DFT results

[r2SCAN meta-GGA] scheelite GdVO4: stiffness matrix element C16 = 25.6 GPa
[r2SCAN meta-GGA] monoclinic CoRh2Te4 [C2/m]: stiffness matrix element C44 = 56.3 GPa, stiffness matrix element C55 = 43.8 GPa, stiffness matrix element C66 = 30.5 GPa, stiffness matrix element C15 = -14.4 GPa, stiffness matrix element C25 = 5.1 GPa, stiffness matrix element C35 = -3.2 GPa
[r2SCAN+rVV10] orthorhombic Ba2ZnAsP [Pmmn]: stiffness matrix element C44 = 22.9 GPa, stiffness matrix element C55 = 10.2 GPa, stiffness matrix element C66 = 18.7 GPa
[r2SCAN meta-GGA] hexagonal Ta2Mn3Sn [P6_3/mmc]: stiffness matrix element C11 = 266 GPa, stiffness matrix element C12 = 58.2 GPa, stiffness matrix element C13 = 67.5 GPa, stiffness matrix element C33 = 289 GPa, stiffness matrix element C44 = 79.5 GPa
[r2SCAN meta-GGA] monoclinic HfTaNiSi2 [C2/m]: stiffness matrix element C11 = 365 GPa, stiffness matrix element C12 = 142 GPa, stiffness matrix element C13 = 109 GPa, stiffness matrix element C22 = 297 GPa, stiffness matrix element C23 = 158 GPa, stiffness matrix element C33 = 340 GPa
[r2SCAN+rVV10] triclinic C24H28N2 [P-1]: stiffness matrix element C24 = 1.6 GPa, stiffness matrix element C25 = 1.0 GPa, stiffness matrix element C26 = -1.4 GPa, stiffness matrix element C34 = -1.7 GPa, stiffness matrix element C35 = -2.6 GPa, stiffness matrix element C36 = 0.6 GPa
[r2SCAN+U+rVV10] sinkankasite MnAl(HPO4)2(OH)·6H2O: stiffness matrix element C24 = 1.8 GPa, stiffness matrix element C25 = -0.8 GPa, stiffness matrix element C26 = -3.3 GPa, stiffness matrix element C34 = -4.0 GPa, stiffness matrix element C35 = 1.9 GPa, stiffness matrix element C36 = -0.7 GPa
[r2SCAN meta-GGA] monoclinic HfZr2Ni2Pd2As4 [Pm]: stiffness matrix element C44 = 67.1 GPa, stiffness matrix element C55 = 56.2 GPa, stiffness matrix element C66 = 74.1 GPa, stiffness matrix element C15 = 0.7 GPa, stiffness matrix element C25 = 0.2 GPa, stiffness matrix element C35 = -9.7 GPa